DFT results

Formula & Space group & Functional & Rms displacement at 298 K (O, a) [Å] & Rms displacement at 298 K (O, b) [Å] & Rms displacement at 298 K (O, c) [Å] & Rms displacement at 298 K (Br, a) [Å] & Rms displacement at 298 K (Br, b) [Å] & Rms displacement at 298 K (Br, c) [Å] \\
\hline
RbNbOBr4 & C2 & r2SCAN+rVV10 & 0.152 & 0.090 & 0.148 & 0.141 & 0.153 & 0.137 \\